First-principles data

WC gives Sb substituting for Mg in MgZn2S2Se in Imm2 (1 in 9) a total spin moment per cell of 0.979 μ_B and a maximum spin magnetic moment on a single atom of 0.482 μ_B.
PBEsol+SOC gives a substitutional Nb impurity at the In site (Nb_In) in In2Si2O7 in C2/m, No. 12 (1 in every 6 substituted) a total spin moment per cell of 1.919 μ_B, a maximum spin magnetic moment on a single atom of 1.281 μ_B and a maximum absolute local orbital moment of 0.059 μ_B.
r2SCAN+D4 gives a substitutional As impurity at the Se site (As_Se) in Cs2CaSe2 in C2/c, No. 15 (1 in every 12 substituted) a total spin moment per cell of 1 μ_B and a maximum spin magnetic moment on a single atom of 0.562 μ_B.
AK13 predicts that N substituting for O (site 3 of 3) in K2LiBO3 in P1 (1 in 18) has a total spin moment per cell of 0.999 μ_B and a maximum spin magnetic moment on a single atom of 0.576 μ_B.